{"formula": "aqueous cleavage of the Si-O bond of Si(CH3)-O at a corner of the cage Si4O6, whose other corners bear H (a cluster model of a low-k organosilicate) by water", "case": "direct reaction in pure water with 3 more waters included explicitly, no intermediate adduct", "xc": "r2SCAN-D4/SMD//B3LYP-D4", "remark": "this method missed its lab check; the change with temperature is unreliable", "per-bond log10 TST rate (rate in s⁻¹) in water alone at T = 80 °C": 1.0, "per-bond log10 TST rate (rate in s⁻¹) in water alone at T = 160 °C": 1.5}
{"formula": "Ge–H cleavage of Ge(GeH₃)₂F-H by OH⁻ (germanium cluster model, aqueous)", "case": "1 M etchant, 3 more waters treated explicitly, associative channel", "xc": "r2SCAN-D4/SMD//B3LYP-D4", "remark": "this method missed its lab check; the change with temperature is unreliable; rough, as its top isn't a saddle; ωB97M-V's barriers for Ge and SiGe are far above those from measured etch rates", "per-bond log10 TST rate (rate in s⁻¹) for 1 M etchant at T = 80 °C": -1.5}
{"formula": "aqueous hydrolysis of the Si-N bond of Si(NHSiH₃)₃-NH₂ (Si3N4 cluster model) assisted by F⁻", "case": "1 M etchant, 3 more waters treated explicitly, associative channel", "xc": "ωB97M-V/C-PCM//B3LYP-D4", "remark": "this method missed its lab check; the change with temperature is unreliable; ωB97M-V's Si-N barriers are far below those from measured etch rates", "per-bond log10 TST rate (rate in s⁻¹) for 1 M etchant at T = 80 °C": -5.1}
{"formula": "scission of the Si-N bond of Si(NHSiH₃)₂(OH)-NHSiH₃ (a Si3N4 model cluster) by NH₂O⁻ in aqueous solution", "case": "1 M etchant, 3 more waters treated explicitly, associative channel", "xc": "ωB97M-V/C-PCM//B3LYP-D4", "remark": "this method missed its lab check; the change with temperature is unreliable; ωB97M-V's Si-N barriers are far below those from measured etch rates", "per-bond log10 TST rate (rate in s⁻¹) for 1 M etchant at T = 80 °C": 4.5}
{"formula": "cleavage of the Zn–O bond in the Zn(OH)(H₂O)₂–OIn(OH)₂(H₂O) cluster (a model of In, Ga, Zn or Sn oxide, e.g. IGZO or ITO) by aqueous OH⁻", "case": "hydrolysis in 1 M etchant with 3 extra explicit solvent waters", "xc": "r2SCAN-D4/SMD//B3LYP-D4", "remark": "this method missed its lab check; the change with temperature is unreliable; the metal has fewer neighbors than in many solids, so may react far more easily than its film; the metal may hold too few waters; ωB97M-V's barriers on metals are below measured ones; forms with a further bridge, which can be much lower, were left out", "per-bond log10 TST rate (rate in s⁻¹) for 1 M etchant at T = 80 °C": 5.3}
{"formula": "aq. HO₂⁻ oxidation of Si(SiH₃)₂F-SiH₃ (Si-Si bond, Si cluster model)", "case": "stepwise oxidation mechanism, 3 additional explicit waters, etchant concentration 1 mol/L", "xc": "ωB97M-V/C-PCM//B3LYP-D4", "remark": "this method missed its lab check; the change with temperature is unreliable; rough, as its top isn't a saddle", "per-bond log10 TST rate (rate in s⁻¹) for 1 M etchant at T = 80 °C": 7.3}
{"formula": "Si–O bond cleavage in Si(OH)₃-OSiF₃ (a cluster model of SiO₂) by HF together with H₃O⁺ in aqueous solution", "case": "associative reaction path, 1 M etchant as a preformed complex, 3 added explicit waters", "xc": "PBE0-D3(BJ)/SMD//B3LYP-D4", "remark": "this method missed its lab check; the change with temperature is unreliable", "decadic logarithm of the Eyring–Polanyi rate per bond in s⁻¹ at 80 °C with the pre-formed etchant complex at 1 mol dm⁻³": 3.7}
{"formula": "Ge–O bond cleavage in Ge(OH)F₂-OGe(OH)₃ (a cluster model of GeO₂) by HF together with H₃O⁺ in aqueous solution", "case": "associative reaction path, 1 M etchant as a preformed complex, 3 added explicit waters", "xc": "PBE0-D3(BJ)/SMD//B3LYP-D4", "remark": "this method missed its lab check; the change with temperature is unreliable", "decadic logarithm of the Eyring–Polanyi rate per bond in s⁻¹ at 80 °C with the pre-formed etchant complex at 1 mol dm⁻³": 7.3}
{"formula": "aqueous cleavage of the Si-Si bond of SiH2-SiH2 in the ring SiH2(SiH2)5 (a cluster model of amorphous silicon) by water", "case": "microsolvated by 3 additional waters, in pure water, associative channel", "xc": "PBE0-D3(BJ)/SMD//B3LYP-D4", "remark": "this method missed its lab check; the change with temperature is unreliable", "per-bond log10 TST rate (rate in s⁻¹) in water alone at T = 80 °C": -6.6, "per-bond log10 TST rate (rate in s⁻¹) in water alone at T = 160 °C": -4.6}
{"formula": "Si–O bond cleavage in Si(OH)₃-OSi(OH)₃ (a cluster model of SiO₂) by HF in aqueous solution", "case": "1 M etchant, 3 more waters treated explicitly, associative channel", "xc": "LC-ωPBE-D3(BJ)/SMD//B3LYP-D4", "remark": "this method missed its lab check; the change with temperature is unreliable", "per-bond log10 TST rate (rate in s⁻¹) for 1 M etchant at T = 80 °C": 2.3}
{"formula": "the aqueous cleavage of the Ge-O bond of Ge(OH)3-OGe(OH)3 (a cluster model of GeO2) by Cl⁻", "case": "3 further explicit waters, etchant at 1 mol/L, associative path", "xc": "PBE0-D3(BJ)/SMD//B3LYP-D4", "remark": "this method missed its lab check; the change with temperature is unreliable", "per-bond log10 TST rate (rate in s⁻¹) for 1 M etchant at T = 80 °C": 1.6}
{"formula": "aqueous cleavage of the Si-N bond of Si(NH2)3-NH2 (a cluster model of silicon nitride) by water (helped by acetic acid)", "case": "1 M etchant, 3 more waters treated explicitly, associative channel", "xc": "PBE0-D3(BJ)/SMD//B3LYP-D4", "remark": "this method missed its lab check; the change with temperature is unreliable; ωB97M-V's Si-N barriers are far below those from measured etch rates", "per-bond log10 TST rate (rate in s⁻¹) for 1 M etchant at T = 80 °C": 7.3}
{"formula": "the aqueous cleavage of the Si-O bond of SiH(OSiH3)2-OSiH3 (a cluster model of hydrogen silsesquioxane) by acid hydrolysis with H3O⁺", "case": "3 further explicit waters, etchant at 1 mol/L, associative path", "xc": "PBE0-D3(BJ)/SMD//B3LYP-D4", "remark": "this method missed its lab check; the change with temperature is unreliable; probably too high, as the hydronium must stay beside the bond", "per-bond log10 TST rate (rate in s⁻¹) for 1 M etchant at T = 80 °C": -2.0, "per-bond log10 TST rate (rate in s⁻¹) for 1 M etchant at T = 160 °C": -1.2}
{"formula": "Ge–Ge oxidation by H₂O₂(aq) in the GeH₂(OH)-GeH₃ cluster model of Ge", "case": "stepwise oxidation mechanism, 3 additional explicit waters, etchant concentration 1 mol/L", "xc": "PBE0-D3(BJ)/SMD//B3LYP-D4", "remark": "this method missed its lab check; the change with temperature is unreliable; ωB97M-V's barriers for Ge and SiGe are far above those from measured etch rates", "per-bond log10 TST rate (rate in s⁻¹) for 1 M etchant at T = 80 °C": -8.9}
{"formula": "aqueous-phase reaction of OH⁻ with the hydrogen-terminated Si9 cluster of Si(100) that cleaves the SiH-Si bond under the surface dimer", "case": "1 M etchant, 3 more waters treated explicitly, associative channel", "xc": "r2SCAN-D4/SMD//B3LYP-D4", "remark": "this method missed its lab check; the change with temperature is unreliable", "per-bond log10 TST rate (rate in s⁻¹) for 1 M etchant at T = 80 °C": 3.8}
{"formula": "aqueous cleavage of the Si-O bond of SiF-O at a corner of the cage Si4O6, whose other corners bear H (a cluster model of SiO2) by OH⁻", "case": "1 M etchant, 3 more waters treated explicitly, associative channel", "xc": "r2SCAN-D4/SMD//B3LYP-D4", "remark": "this method missed its lab check; the change with temperature is unreliable", "per-bond log10 TST rate (rate in s⁻¹) for 1 M etchant at T = 80 °C": 6.0}
{"formula": "the aqueous cleavage of the Ge-O bond of GeCl(OH)2-OGeH3 (a cluster model of GeO2) by F⁻", "case": "3 further explicit waters, etchant at 1 mol/L, associative path", "xc": "PBE0-D3(BJ)/SMD//B3LYP-D4", "remark": "this method missed its lab check; the change with temperature is unreliable", "per-bond log10 TST rate (rate in s⁻¹) for 1 M etchant at T = 80 °C": 2.4}
{"formula": "acid hydrolysis of the Si–C bond in the low-k organosilicate cluster model Si(OH)₃-CH₃ by aqueous H₃O⁺", "case": "3 extra explicit H2O, [etchant] = 1 M, dissociative mechanism", "xc": "LC-ωPBE-D3(BJ)/SMD//B3LYP-D4", "remark": "this method missed its lab check; the change with temperature is unreliable; probably too high, as the hydronium must stay beside the bond", "per-bond log10 TST rate (rate in s⁻¹) for 1 M etchant at T = 80 °C": -15.4, "per-bond log10 TST rate (rate in s⁻¹) for 1 M etchant at T = 160 °C": -12.0}
{"formula": "In–As bond cleavage in InCl₂(H₂O)-AsH₂ (a cluster model of InAs) by OH⁻ in aqueous solution", "case": "hydrolysis in 1 M etchant with 3 extra explicit solvent waters", "xc": "ωB97M-V/C-PCM//B3LYP-D4", "remark": "this method missed its lab check; the change with temperature is unreliable; the metal has fewer neighbors than in many solids, so may react far more easily than its film; the metal may hold too few waters; ωB97M-V's barriers on metals are below measured ones", "per-bond log10 TST rate (rate in s⁻¹) for 1 M etchant at T = 80 °C": -4.6}
{"formula": "aqueous-phase reaction of HF₂⁻ with the hydrogen-terminated Si9 cluster of Si(100) that cleaves the Si(OH)-Si bond under the surface dimer", "case": "1 M etchant, 3 more waters treated explicitly, associative channel", "xc": "r2SCAN-D4/SMD//B3LYP-D4", "remark": "this method missed its lab check; the change with temperature is unreliable", "per-bond log10 TST rate (rate in s⁻¹) for 1 M etchant at T = 80 °C": 2.9}
{"formula": "Si–O bond cleavage in Si(OH)₃-OSiH₃ (a cluster model of SiO₂) by H₂SO₄ in aqueous solution", "case": "associative reaction path, 1 M etchant as a preformed complex, 3 added explicit waters", "xc": "PBE0-D3(BJ)/SMD//B3LYP-D4", "remark": "this method missed its lab check; the change with temperature is unreliable", "decadic logarithm of the Eyring–Polanyi rate per bond in s⁻¹ at 80 °C with the pre-formed etchant complex at 1 mol dm⁻³": 1.0, "decadic logarithm of the Eyring–Polanyi rate per bond in s⁻¹ at 160 °C with the pre-formed etchant complex at 1 mol dm⁻³": 1.3}
{"formula": "rupture of the Si–N linkage of Si(NHSiH₃)₂(OH)-NHSiH₃, a molecular model of silicon nitride, by HF together with H₃PO₄ in aqueous medium", "case": "associative reaction path, 1 M etchant as a preformed complex, 3 added explicit waters", "xc": "LC-ωPBE-D3(BJ)/SMD//B3LYP-D4", "remark": "this method missed its lab check; the change with temperature is unreliable; another path, with a much lower barrier, may be taken instead; ωB97M-V's Si-N barriers are far below those from measured etch rates", "decadic logarithm of the Eyring–Polanyi rate per bond in s⁻¹ at 80 °C with the pre-formed etchant complex at 1 mol dm⁻³": 0.0, "decadic logarithm of the Eyring–Polanyi rate per bond in s⁻¹ at 160 °C with the pre-formed etchant complex at 1 mol dm⁻³": 2.6}
{"formula": "wet-etch step in which aqueous OH⁻ cleaves SiH₃-Cl at the Si-Cl bond", "case": "with 3 extra water molecules treated explicitly, 1 mol L⁻¹ etchant, direct pathway involving no adduct", "xc": "r2SCAN-D4/SMD//B3LYP-D4", "remark": "this method missed its lab check; the change with temperature is unreliable; rough, as its top isn't a saddle", "per-bond log10 TST rate (rate in s⁻¹) for 1 M etchant at T = 80 °C": 7.0}
{"formula": "aqueous-phase Al–O bond breaking by the H₂PO₄⁻ anion in aluminum silicate modeled by the Al(OH)₂(H₂O)-OSi(OH)₃ cluster", "case": "3 additional explicit water molecules, 1 M etchant, pathway in which the metal first binds the incoming group", "xc": "ωB97M-V/C-PCM//B3LYP-D4", "remark": "this method missed its lab check; the change with temperature is unreliable; the metal has fewer neighbors than in many solids, so may react far more easily than its film; the metal may hold too few waters; ωB97M-V's barriers on metals are below measured ones; forms with a further bridge, which can be much lower, were left out", "per-bond log10 TST rate (rate in s⁻¹) for 1 M etchant at T = 80 °C": 4.5, "per-bond log10 TST rate (rate in s⁻¹) for 1 M etchant at T = 160 °C": 6.0}